DFT results

| Crystal | Space group | Case | Functional | Remark | Result |
|---|---|---|---|---|---|
| interstitial H near the interface of SiO2 on relaxed Si0.5Ge0.5(001) | - | 1.0 Å into the amorphous SiO2 from interface 2, bonded to 1 Ge + 1 Si at charge +1, bonded to 1 Si at charge -1 | HISS | one site in one model; a metastable level in HSE06; the same calculation in HSE06 missed its lab check | trap energy E_T − E_V for the +1/0 transition, with respect to the Si₀.₅Ge₀.₅ valence band 0.77 eV; trap energy E_T − E_V for the 0/-1 transition, with respect to the Si₀.₅Ge₀.₅ valence band 0.87 eV |
| rutile (titanium dioxide) | - | Ru atom occupying a Ti lattice site (Ru_Ti), charge +2, spin 1, about C2 symmetry, nucleus: Ru with 6 O at 1.80 to 2.07 Å, part of the defect and with the most spin | DD-PBE0 on HSE06 geometries | not checked against measurements | ¹⁰¹Ru quadrupole coupling constant C_Q 134 MHz |
| bare Ru(0001) | - | band of the rock of CH3 bonded to C (mixed with the wag of CH2 bonded to C and Zn; the 2nd highest in wavenumber of 4 such; one mode per cell) at the reacting site after the step ZnEt2 → ZnEt* + Et*, 1.0 nm² cell | rev-vdW-DF2 | not checked against measurements; the product may have lower forms | I_IR per cell (E ⊥ surface) 44 km/mol |
| CH₃CH₂OH* → CH₃CHOH* + H* on Mo(110) precovered with 1.7 C₆H₆/nm² | - | periodic surface cell of 1.75 square nanometres | harmonic transition-state theory on rev-vdW-DF2 | this method missed its lab check on clean surfaces' barriers; any barrier to entering the layer is left out | log10 of the reactive sticking probability at 300 °C, assuming no blocking by the layer -2.0 |
| tantalum nitride Ta₄N₅ | I4/m | Re atom occupying a Ta lattice site (Re_Ta) | RPBE on r2SCAN geometries | not checked against measurements | defect formation energy of dissolved Re, chemical potentials fixed by bulk Re and bulk Ta 3.29 eV |
| isolated W adatom on strained Cu(110) (in-plane ε_xx = ε_yy = −3%) | - | - | r2SCAN+rVV10 | this method missed its lab check on metal adatoms; the adatom is metastable, as it's lower once it enters or rearranges the surface; the adatom is partly embedded, or the surface buckles under it | E_ad, free-atom reference (negative for exothermic adsorption) -4.531 eV |
| monoclinic gallium oxide | - | N atom occupying an O lattice site neighboring a Li atom occupying a Ga lattice site (N_O–Li_Ga), charge +2, spin 1/2, on the Ga site with 4 O at a mean 1.84 Å and the O site with 3 Ga at a mean 1.87 Å, about C1 symmetry, nucleus: O with 1 N at 1.34 Å, 1 Li at 1.88 Å and 1 Ga at 2.15 Å, 1.34 Å from the atom with the most spin | r2SCAN on HSE06 geometries | in a test radical the isotropic part was over 25% off the all-electron value | a_iso(¹⁷O) -28.1 MHz; ¹⁷O anisotropic HFCC A_aniso (A∥ = A_iso + 2A_aniso) -34.4 MHz |
| bare (101̄0) surface of GaN | - | ordered monolayer of the phosphonic acid C11H23O3P (R-PO(OH)2 → RPO3H* + H*, R = undec-10-enyl, H* on a surface anion), Γ = 2.43 molecules nm⁻², 2/cell | r2SCAN+rVV10 on rev-vdW-DF2 geometries | this kind of calculation missed its lab check; such changes were mostly too negative; protons moved, so the layer isn't quite the equation's product | coating-induced work function change Δφ from the vacuum level shift under flat-band conditions 1.05 eV |
| TiN/o-Hf₀.₅Zr₀.₅O₂/TiN stack in short circuit ((001)-oriented Pca2_1 film, Ti-terminated (111) electrodes) | - | 8 cation planes thick, ordered alloy, rock-salt TiN strained to fit the film, abrupt single-domain model, polarization counted from cubic fluorite, with La in place of all the outermost cations and 1/2 O removed for each outermost cation at its top interface | LDA on r2SCAN+rVV10 geometries | not checked against measurements | E_up − E_down per unit area -0.22 J/m2 |
| indium zinc oxide (amorphous, 1 In per 3 Zn) | - | O atom (bonded to 1 In and 3 Zn; 2.59 Å from the defect) at two interstitial H from a split H2 (charge 0; as one H on metal and a hydroxyl; the metals nearest to either H are Zn at 1.6 Å, Zn at 1.7 Å, Zn at 2.5 Å, Zn at 2.5 Å and In at 2.7 Å) | r2SCAN | such values missed their lab check; a learned potential made the glass; includes a lasting rearrangement of the glass | NQCC C_Q for ¹⁷O 2.32 MHz; quadrupolar asymmetry parameter η_Q 0.85 |
| oxygen vacancy in amorphous mixed In–Zn oxide, metal ratio In:Zn = 2:1 | - | site-averaged value | HISS + transition-state theory with r2SCAN prefactors | a learned potential made the glass; not checked against measurements; only 7 of 32 sites gave a value; in r2SCAN it would probably ionise first at most sites; a larger cell would probably lower r2SCAN's barrier at most sites | lg(k/s⁻¹) of lowest-barrier vacancy hopping at 100 °C in charge state 0 -8.6; lg(k/s⁻¹) of lowest-barrier vacancy hopping at 250 °C in charge state 0 -2.2; lg(k/s⁻¹) of lowest-barrier vacancy hopping at 400 °C in charge state 0 1.3 |
| indium gallium oxide (amorphous, 1 In per 2 Ga) | - | Ga atom (bonded to 5 O; 3.68 Å from the defect) at an O vacancy (charge +2; the missing O was bonded to 3 Ga; nearest metals Ga at 2.1 Å, Ga at 2.4 Å, Ga at 2.5 Å, In at 3.2 Å and Ga at 3.3 Å) | LAK on r2SCAN geometries | such values missed their lab check; a learned potential made the glass | NQCC C_Q for Ga-71 -19.1 MHz |
| beta-silicon nitride | P6₃/m | Pd atom occupying a Si lattice site (Pd_Si), charge -1, spin 3/2, about Cs symmetry, nucleus: Si with 4 N at 1.68 to 1.75 Å, 2.96 Å from the atom with the most spin | HSE06 | the ground state is unsure | site spin magnetisation (Voronoi-cell integration) 0.011 electrons; l = 0 projected spin population in the atom's PAW sphere -0.001 electrons; N_d↑ − N_d↓ in the atom's PAW sphere 0.006 electrons |
| amorphous In-Zn oxide (In:Zn = 1:5) | - | O atom (bonded to 4 Zn; 3.22 Å from the defect) at interstitial H (charge -1; as H on metal; nearest metals Zn at 1.6 Å, Zn at 1.7 Å, Zn at 2.9 Å, Zn at 3.2 Å and Zn at 3.2 Å) | LAK on r2SCAN geometries | such values missed their lab check; a learned potential made the glass; usually not the lowest form at this charge; includes a lasting rearrangement of the glass; the sign means little, as η is near 1 | NQCC C_Q for ¹⁷O -1.17 MHz |
| HfZrO4 | Pc | Al on Hf's site next to W on Hf's site, polar orthorhombic phase, Hf and Zr in alternate (001) planes, charge 0, spin 1/2, about C1 symmetry | PBEsol on HSE06 geometries | - | summed spin population Σρ(Al) 0.00 electrons; summed spin population Σρ(Hf) 0.01 electrons; summed spin population Σρ(O) 0.25 electrons; summed spin population Σρ(W) 0.68 electrons; summed spin population Σρ(Zr) 0.06 electrons |
| monoclinic zirconia | P2₁/c | F at an interstitial site neighboring a N atom occupying an O lattice site (Fᵢ–N_O), charge -1, spin 1/2, on the O site with 3 Zr at a mean 2.09 Å, about C1 symmetry, nucleus: O with 3 Zr at 2.05 to 2.11 Å, 2.45 Å from the atom with the most spin | r2SCAN on HSE06 geometries | this charge is never the stable one | site spin magnetisation (Voronoi-cell integration) 0.074 electrons |
| 4H-silicon carbide | - | P atom occupying a Si lattice site neighboring a C-on-Si antisite defect (P_Si–C_Si), global-minimum configuration found for each charge state | HSE06 | not checked against measurements | ΔE^f (q = -1, E_F = E_v, hydrostatic, ΔV/V_0 = -1.5%) -157 meV; ΔE^f (q = -1, E_F = E_v, hydrostatic, ΔV/V_0 = +1.5%) 148 meV; change in defect formation energy at +2% biaxial strain in the (001) plane for charge state -1, with the Fermi level at the VBM 65 meV; formation enthalpy change of the defect in charge state -1 with uniaxial loading along [100] to -1% strain, preferred orientation, Fermi energy at the valence-band edge -234 meV; formation enthalpy change of the defect in charge state -1 with uniaxial loading along [100] to +1% strain, preferred orientation, Fermi energy at the valence-band edge -75 meV |
| indium zinc oxide (amorphous, 1 In per 2 Zn) | - | Zn atom (bonded to 4 O; 3.53 Å from the defect) at interstitial H (charge -1; as a hydroxyl; nearest metals Zn at 2.4 Å, Zn at 2.5 Å, Zn at 2.5 Å, Zn at 2.5 Å and In at 3.1 Å) | r2SCAN | such values missed their lab check; a learned potential made the glass; it may ionize in a larger cell; metals trap two of the electrons, and in HSE06 such forms are almost never as stable as charge +1; includes a lasting rearrangement of the glass | ⁶⁷Zn quadrupolar coupling constant C_Q 24.6 MHz; quadrupolar asymmetry parameter η_Q 0.61 |
| aqueous half-reaction [AsO₂(HPO₄)(OH)]²⁻ + 2 H⁺ + 2 e⁻ → [As(PO₄)(OH)₂]²⁻ + H₂O | - | ligand, in any protonation state: phosphate | LC-ωPBE-D3(BJ)/SMD//B3LYP-D4 with no outer waters | the same calculation in ωB97M-V/SMD missed its lab check; the method's mean absolute error on like measurements is 0.44 V | standard potential E° vs. SHE 0.44 V |
| missing O atom with 2 H atoms added, near the boundary of amorphous Hf₀.₅Zr₀.₅O₂ on amorphous SiO₂ | - | in the amorphous Hf₀.₅Zr₀.₅O₂, 1.2 Å away from interface 1 | HSE06 | one site in one model; shallow levels aren't counted; the passivant doesn't stay bonded at the defect; a nearby site is lower; a lower state of another sort isn't counted; its depth differs with its charge | stable charge state q at E_F = E_V (amorphous Hf₀.₅Zr₀.₅O₂) 4 e; defect charge state with the Fermi level at the conduction band edge of amorphous Hf₀.₅Zr₀.₅O₂ 2 e |
| SiH₃CH₃ adsorbed on the Si-terminated NbSi₂(101̄2) surface pre-covered by 16.3 F nm⁻² | - | periodic surface cell of 1.53 square nanometres | optB88-vdW//rev-vdW-DF2 | the same calculation in rev-vdW-DF2 missed its lab check on clean surfaces; the surface itself rearranges; it may split as it lands; the layer has a lower arrangement that the search missed; may include a further rebuilding of the surface; it binds differently on the clean surface | adsorption energy relative to that on the clean surface (positive = destabilized) 0.29 eV |
| hafnium silicate (HfSiO₄) | I4₁/amd | Ti atom occupying a Hf lattice site (Ti_Hf), net spin moment: 0 μB for charge 0, 1 μB for charge -1 | HSE06 | such barriers missed their lab check, and real ones can be far lower | classical electron-capture energy barrier from the crossing of the configuration-coordinate curves, initial charge 0 1.59 eV; Marcus activation energy for electron capture by the defect in charge state 0 1.64 eV; classical h⁺ capture barrier (CCD curve crossing, q_initial = -1) 2.37 eV; E_b (Marcus), hole capture, q = -1 2.08 eV |
| rutile tin dioxide | P4₂/mnm | C atom occupying an O lattice site (C_O), charge -1, C2v symmetry, local vibrational mode: the only one, mainly a stretch of Sn-C | r2SCAN | its lab check passed, but had no case like this | harm. freq. 908 cm^-1; harmonic frequency with ¹³C substituted for ¹²C at the defect C atom 876 cm^-1 |
| MgO | Fm-3m | N on O's site next to N on O's site, charge +3, spin 1/2, about C2v symmetry, nucleus: O with 6 Mg at 2.07 to 2.15 Å, 2.87 Å from the atom with the most spin, mean of 4 alike | PBEsol on HSE06 geometries | - | a_iso(¹⁷O) -3.13 MHz; ¹⁷O anisotropic HFCC A_aniso (A∥ = A_iso + 2A_aniso) -1.52 MHz; nuclear quadrupole coupling constant of ¹⁷O 0.50 MHz; site spin magnetisation (Voronoi-cell integration) 0.008 electrons |